DFT results

r²SCAN with half a core hole predicts that the O atom (of those within 4 Å) whose 1s level changes most at an O vacancy (charge 0) in low-density a-InGaZnO₄ (ρ = 5.24 g/cm³) (remark: such values missed their lab check; a learned potential made the glass; some sites include a lasting rearrangement of the glass) has an average shift in the center of gravity of the O K-edge absorption spectrum relative to the same atom without the defect (17 sites) of -0.03 eV, a shift in the center of gravity of the O K-edge absorption spectrum relative to the same atom in the defect-free structure, lowest value among 17 sites of -0.40 eV, a first-moment (centroid) shift ΔE of the O K-edge absorption versus the same atom in the defect-free host, highest of 17 sites of 0.61 eV, a standard deviation (1σ) of the O K-edge absorption centroid shift over 17 sites of 0.30 eV, a shift of the intensity-weighted mean energy of the oxygen K-edge absorption from the same atom's defect-free value, averaged across the 4 sites where the absorber is bound to 1 In and 2 Ga of 0.23 eV and a shift of the centroid of the O K-edge absorption (relative to the same atom without the defect, mean over the 3 sites where it's bonded to 1 In, 1 Ga and 1 Zn) of -0.10 eV. LAK with a full core hole on r²SCAN geometries predicts that the O atom (of those within 4 Å) whose 1s level changes most at an O vacancy (charge 0) in amorphous In-Ga-Zn-O (In:Ga:Zn = 4:2:3) (remark: such values missed their lab check; a learned potential made the glass; some sites may ionize in a larger cell; some sites include a lasting rearrangement of the glass) has an average shift in the center of gravity of the O K-edge absorption spectrum relative to the same atom without the defect (15 sites) of -0.01 eV, a shift in the center of gravity of the O K-edge absorption spectrum relative to the same atom in the defect-free structure, lowest value among 15 sites of -0.20 eV, a first-moment (centroid) shift ΔE of the O K-edge absorption versus the same atom in the defect-free host, highest of 15 sites of 0.40 eV and a standard deviation (1σ) of the O K-edge absorption centroid shift over 15 sites of 0.18 eV. r²SCAN with half a core hole predicts that a hydroxyl's O at interstitial H (charge +1) in non-crystalline Ga₂O₃ (remark: such values missed their lab check; a learned potential made the glass; some sites include a lasting rearrangement of the glass) has an average shift in the center of gravity of the O K-edge absorption spectrum relative to the same atom without the defect (16 sites) of 1.24 eV, a shift in the center of gravity of the O K-edge absorption spectrum relative to the same atom in the defect-free structure, lowest value among 16 sites of 0.74 eV, a first-moment (centroid) shift ΔE of the O K-edge absorption versus the same atom in the defect-free host, highest of 16 sites of 1.80 eV and a standard deviation (1σ) of the O K-edge absorption centroid shift over 16 sites of 0.33 eV. r²SCAN with a full core hole predicts that a hydroxyl's O at interstitial H (charge +1) in amorphous In-Ga-Zn oxide (In:Ga:Zn = 3:1:1) (remark: such values missed their lab check; a learned potential made the glass; some sites include a lasting rearrangement of the glass) has an average shift in the center of gravity of the O K-edge absorption spectrum relative to the same atom without the defect (16 sites) of 0.97 eV, a shift in the center of gravity of the O K-edge absorption spectrum relative to the same atom in the defect-free structure, lowest value among 16 sites of 0.65 eV, a first-moment (centroid) shift ΔE of the O K-edge absorption versus the same atom in the defect-free host, highest of 16 sites of 1.26 eV and a standard deviation (1σ) of the O K-edge absorption centroid shift over 16 sites of 0.18 eV. r²SCAN with a full core hole predicts that a hydroxyl's O at interstitial H (charge +1) in amorphous In-Ga-Zn-O (In:Ga:Zn = 2:2:1) (remark: such values missed their lab check; a learned potential made the glass; some sites include a lasting rearrangement of the glass) has an average shift in the center of gravity of the O K-edge absorption spectrum relative to the same atom without the defect (16 sites) of 0.90 eV, a shift in the center of gravity of the O K-edge absorption spectrum relative to the same atom in the defect-free structure, lowest value among 16 sites of 0.62 eV, a first-moment (centroid) shift ΔE of the O K-edge absorption versus the same atom in the defect-free host, highest of 16 sites of 1.29 eV, a standard deviation (1σ) of the O K-edge absorption centroid shift over 16 sites of 0.20 eV, a shift of the intensity-weighted mean energy of the oxygen K-edge absorption from the same atom's defect-free value, averaged across the 3 sites where the absorber is bound to 1 Ga and 1 Zn of 0.77 eV and a shift of the intensity-weighted mean energy of the oxygen K-edge absorption from the same atom's defect-free value, averaged across the 3 sites where the absorber is bound to 1 In and 1 Ga of 1.12 eV.